Computed values

Formula; Symmetry; Case; Functional; Remark; CBM effective mass [m_0]
AlBN2; P-4m2, #115; ε_biax = +2% in the (100) plane, all other strains zero; r2SCAN; -; 0.40
cubic perovskite CaSnO3; -; -; r2SCAN; -; 0.25
GeC3O8; C2, #5; (001) biaxial strain, ε = +1.5%; PBEsol; -; 0.87
GeSi3O8; C2, #5; (001) biaxial strain, ε = +1%; r2SCAN; -; 0.58
InGaAl2Sb4 (indium gallium aluminum antimonide); Pm, #6; -1% axial strain in the [001] direction; PBEsol; doubtful: the gap is so narrow that the bands may be inverted; 0.04
Ag2ScAlO4 (silver scandium aluminum oxide); P-3m1, #164; -; PBE; -; 0.47
Ba2TiSnO6 (barium titanium tin oxide); Amm2, #38; +2.4% axial strain in the [001] direction; GLLB-SC; -; 0.49
WSSe; -; two-dimensional crystal, biaxially strained in plane by +2%; GFN1-xTB (tight binding); -; 0.40
LaYAl2O6 (lanthanum yttrium aluminum oxide); I-42m, #121; -1.2% axial strain in the [100] direction; PBEsol; -; 0.62
InGaSe2; -; sheet, on the lattice of InGaS2; PBEsol+D3; doubtful; 0.45
Li2MnO2F; Cc; -1% biaxial strain in the (001) plane; PBEsol; doubtful: the gap is so narrow that the bands may be inverted; 0.58
InB5N3Sb3; C2; -; PBE+D3(BJ); -; 0.46
GeHfO4; P-3m1, #164; P3m1 site ordering, fraction of unlike pairs = 38%; PBE; -; 0.44
Ag3BO3; R-3c, #167; (0001) biaxial strain, ε = +0.75%; PBE; -; 0.57
YGaN2 (yttrium gallium nitride); P3m1, #156; -; PBEsol; -; 0.14
SnGeSi10; Cm, #8; -; PBE; doubtful; 0.31